## Ac₂HfN₂O₂ in I4/mmm
r²SCAN results
atomic volume: 16 Å³/atom

## TiIn2AlO6 in R3, +2% biaxial strain in the (0001) plane
r²SCAN results
density of electronic states g(E) within roughly 0.2 eV on either side of the Fermi level: 0.411 states/eV per atom
spin polarization around the Fermi energy: 92.17 %
maximum spin magnetic moment on a single atom: 0.732 μ_B
energy difference ΔE with respect to the unstrained lattice: 9.812 meV per atom
average in-plane stress (tensile positive): 7.496 GPa

## GdLa2O4Cl in P4/mmm
SevenNet-l3i5 (machine-learned potential) results
remark: without LO-TO splitting
top zone-centre optical mode: 519 cm^-1

## Sn3Si3C4Ge2 in Cm, +1.6% biaxial strain in the (001) plane
MACE-MPA-0 (machine-learned potential) results
atomic volume: 17 Å³/atom

## L10 CoPt in P4/mmm, -2.25% biaxial strain in (001), no Poisson relaxation
HSE03 results
average in-plane stress (tensile positive): -9.238 GPa

## Ba₂SeH₂ in I4/mmm, [100] axis strained uniaxially by -1.6%
PET-MAD-S 1.6 (machine-learned potential) results
atomic volume: 24 Å³/atom

## C₁₂H₈Br₂AuN₄ in P1̄
HSE06+D3(BJ) results
remark: doubtful: it includes the strain energy of another functional's geometry
formation energy per atom: 0.1 eV atom⁻¹

## tin disulfide in P2₁/c
HSE06+D3 results
computed minimum direct band gap: 3.053 eV
observed: SnS2 (CdI2 type, P-3m1): smallest direct gap 2.88 eV (single crystal, forbidden direct transitions, optical absorption)

## Ag2AlFeCl6I2 in P1, no spin
r²SCAN results
atomic volume: 30 Å³/atom

## K₂CaPbI₆ in Fm3̄m
DSH results
strong-absorption onset (α = 10 μm⁻¹): 4.905 eV
reflectance R at λ = 589 nm: 9.641 %
refractive index at a wavelength of 589 nm: 1.901
imaginary refractive index (589 nm): 0.000
refractive index at a wavelength of 193 nm: 2.526
imaginary refractive index (193 nm): 1.412

## sodium tantalate in Pm3̄m, at the lattice parameters of NaUO₃
TASK results
remark: doubtful
directionally averaged hole effective mass (harmonic mean): 1.870 m0

## C4H15B11Br6Pb in P-1
rVV10 results
atomic volume: 13 Å³/atom

## SbOBr₂I in C2/m
mBEEF results
remark: doubtful: it includes the strain energy of another functional's geometry
formation energy per atom: -0.6 eV atom⁻¹

## NpSO5, sheet
r²SCAN results
maximum spin magnetic moment on a single atom: 1.125 μ_B

## calcium zirconate in Cmcm
MACE-MPA-0+D3(BJ) (machine-learned potential) results
formation energy per atom: -3.5 eV atom⁻¹
observed: CaZrO3 (Pnma): formation enthalpy -1765.2 kJ/mol (298 K)

## Re₃SnS₄Te₄ in R3m
MACE-MPA-0 (machine-learned potential) results
stiffness matrix element C44: 8.38 GPa
polycrystalline Poisson's ratio ν (Hill average): 0.269
longitudinal wave velocity of the polycrystalline aggregate: 2.434 km/s
S-wave velocity of the polycrystalline material: 1.369 km/s
θ_D from the mean sound velocity: 154.7 K

## Cu₄Rh₂NiAl₇ in C2/m, at the lattice parameters of Ru₄Rh₂NiAl₇
HSE results
computed band-gap energy: 0.0 eV

## C4H8I4Sn in P-421c
HSE06+D3(BJ) results
computed minimum direct band gap: 4.158 eV

## Rb₂CdSiTe₄ in I4̄2m
GGA-PBEsol results
bulk modulus B_0: 18 GPa

## PdNi6Ag2In3 in P3m1
PET-OMat-S (machine-learned potential) results
remark: without LO-TO splitting
top zone-centre optical mode: 259 cm^-1

## Ba₄Ga₃Si in Pmm2
GGA-PBEsol results
atomic volume: 33 Å³/atom

## Li₂HgSiSe₄ in Pmn2₁
HSE results
computed band-gap energy: 2.4 eV

## L12 Ni₃In
GGA-PBEsol results
density of electronic states g(E) within roughly 0.2 eV on either side of the Fermi level: 1.036 states/eV per atom
average electron speed at the Fermi level: 2.311 10⁵ m/s
spin polarization around the Fermi energy: -46.15 %
maximum spin magnetic moment on a single atom: 0.256 μ_B

## ZrCdAl₂ in P4/mmm, at the lattice parameters of ZrGaAl₂
GGA-PBEsol results
θ_D from the mean sound velocity: 476.4 K